Task: estimate the DFT (PBEsol) result for IrAg7 (Fm-3m) (at 9 GPa).
Answer: D(E) averaged from about 0.2 eV below to about 0.2 eV above EF 0.412 states/eV per atom

Task: estimate the HISS result for Pb4Sn2Se5Te (P3m1) (under +1.2% shear between [1-100] and [11-20]).
Answer: calculated Eg 0.3 eV

Q: What does HSE06+D3 give for TiBr2I2 (Cmmm) (under +3.6% shear between [001] and [100])?
A: The calculated lowest direct band-gap energy E_dir is 1.282 eV, the directionally averaged hole effective mass (harmonic mean) is 1.498 mₑ, the strain energy Es is 0.439 meV per atom and the shear stress is 0.114 GPa.

Task: estimate the DFT (PBEsol) result for UMn2Sn2 (I4/mmm) (remark: not the ground state).
Answer: cell volume per atom 20 Å³/atom

Task: estimate the PBEsol+DMFT result for MnRh2Al (P4/mmm).
Answer: long-time d-shell moment in the paramagnet (maximum over sites) 3.782 μ_B and largest instantaneous d-shell magnetic moment 3.914 μ_B

Task: estimate the HSE06 hybrid DFT result for CeFeGa2 (Cmcm) (remark: doubtful: it relaxed to a cell whose proportions differ from the given one's by over 8%).
Answer: cell volume per atom 18 Å³/atom

Task: estimate the HSEsol result for CaIn2O4 (calcium indium oxide) (Fd-3m).
Answer: calculated lowest direct band-gap energy E_dir 3.437 eV
In experiments on CaIn2O4 (Pnma), the band gap is 3.2 eV (powder, approximate, RuO2-loaded photocatalyst).

Task: estimate the DFT (PBEsol) result for BaGe3Te4 (Pm) (ε_biax = -0.75% in the (100) plane) (remark: doubtful: it relaxed to a cell whose proportions differ from the given one's by over 8%).
Answer: calculated lowest direct band-gap energy E_dir 0.615 eV